DFT results

5-layer AbACaCAbABaBAcA WSe₂, sites lettered from the bottom, anions in capitals; optB86b-vdW (remark: not checked against measurements; sensitive to the choice of valence shells); interlayer adhesion energy per interface 24.97 meV/Å²
4-layer stack of BN in Ab Bc Ca Bc stacking, sites lettered from the bottom, anions in capitals; optB86b-vdW (remark: not checked against measurements; this method probably binds layers somewhat too strongly); interlayer adhesion energy per interface 25.32 meV/Å²
5-layer stack of H-MoTe2 in AbA BcB AbA BcB CaC stacking, sites lettered from the bottom, anions in capitals; rev-vdW-DF2 (remark: not checked against measurements; sensitive to the choice of valence shells); interlayer adhesion energy per interface 22.83 meV/Å²
SnSSe over HfSe₂ (Se, Sn and S planes from the bottom up) under AbC AcB-to-AbC BaC sliding, sites lettered from the bottom, anions in capitals, strained to a common lattice; optB86b-vdW (remark: not checked against measurements; sensitive to the choice of valence shells); E_b in AbC AcB stacking 21.39 meV/Å²; interlayer sliding barrier, starting from the AbC AcB stacking 21.99 meV per unit cell; area-normalized sliding barrier from AbC AcB stacking 1.816 meV/Å²; interlayer sliding barrier, starting from the AbC BaC stacking 7.64 meV per unit cell; τ_max for interlayer sliding out of AbC AcB stacking 379 MPa
a 6-layer stack of MoS2 in AbA BcB CaC BcB CaC BcB stacking, sites lettered from the bottom, anions in capitals; DFT-LDA (remark: not checked against measurements; the LDA lacks long-range dispersion); interlayer adhesion energy per interface 12.56 meV/Å²
PtSSe(Se-Pt-S)/PtS₂ on sliding AbC AbC → AbC BcA, PtSSe on top and its atoms listed from the bottom, sites lettered from the bottom, anions in capitals, strained to a common lattice; optB86b-vdW (remark: not checked against measurements; sensitive to the choice of valence shells); E_b in AbC AbC stacking 24.01 meV/Å²; ΔE_slide out of AbC AbC stacking 39.36 meV per unit cell; energy barrier per unit area for interlayer sliding away from AbC AbC stacking 3.543 meV/Å²; energy barrier for sliding out of AbC BcA stacking 10.24 meV per unit cell; theoretical interlayer shear strength, sliding out of AbC AbC stacking 848 MPa
bilayer of GaSe-type Ga2SSe (Se-Ga-Ga-S from the bottom) on SnS2 sliding from AbC AbbA to AbC BccB stacking, sites lettered from the bottom, anions in capitals, strained to a common lattice; optB86b-vdW (remark: not checked against measurements; sensitive to the choice of valence shells); interlayer binding energy (in AbC AbbA stacking) 19.66 meV/Å²; E_barrier for interlayer sliding out of AbC AbbA stacking 16.96 meV per unit cell; sliding barrier normalized by interface area, starting from AbC AbbA stacking 1.449 meV/Å²; ΔE_slide out of AbC BccB stacking 14.58 meV per unit cell; peak interlayer shear stress (out of AbC AbbA stacking) 341 MPa
a 4-layer stack of GaSe in AbbA BccB AbbA BccB stacking, sites lettered from the bottom, anions in capitals; rev-vdW-DF2 (remark: not checked against measurements; sensitive to the choice of valence shells); interlayer adhesion energy per interface 15.64 meV/Å²
stack of MoS2, MoS2 and WS2 (bottom to top) in AbA BcB CaC stacking, sites lettered from the bottom, anions in capitals, strained to a common lattice; optB86b-vdW (remark: not checked against measurements; this method probably binds layers somewhat too strongly); interlayer adhesion energy per interface 25.13 meV/Å²
antiparallel bilayer of GaSe-type AlS on PtS2 sliding from AbC AccA to AbC BaaB stacking, sites lettered from the bottom, anions in capitals, strained to a common lattice; DFT-LDA (remark: not checked against measurements; the LDA lacks long-range dispersion); interlayer binding energy (in AbC AccA stacking) 10.40 meV/Å²
5-layer MoSe₂ with AbA BcB CaC AbA CaC stacking, sites lettered from the bottom, anions in capitals; optB86b-vdW (remark: not checked against measurements; sensitive to the choice of valence shells); interlayer adhesion energy per interface 24.98 meV/Å²